Simulation summary

Task: estimate the r2SCAN+SOC result for a V_Hf^{0} center in Ti2HfNb2C5 in #160 (relative to the pure elements, supercell of 40 atoms) (remark: doubtful: the cell's symmetry or starting geometry may have kept it from a lower structure).
Answer: E_form 7.71 eV

Task: estimate the DFT-r2SCAN result for an Al_Au^{0} center in Sr2Au2Al in #43 (relative to the pure elements, supercell of 30 atoms).
Answer: E_form 1.20 eV